DFT results

transition-state theory on optB88-vdW//r2SCAN+rVV10 (no better than guessing on published processes) predicts that the initial uptake of WCl5 after the inhibitor bis(dimethylamino)dimethylsilane (100 Pa; a full layer wherever it stays) on bare W(110) vs. a-SiO2 (4.1 OH/nm²) (P_prec = 10 Pa) (remark: r2SCAN+rVV10 missed its lab check on sticking probabilities; first steps on ideal surfaces, not a film's selectivity; one patch of a glass that a learned potential made; the slab has a lower form; this approach missed its lab check on selectivity; uptake on W(110) is rough) has a log10 of the relative uptake rate on W(110) versus SiO2 at 250 °C of 4.2.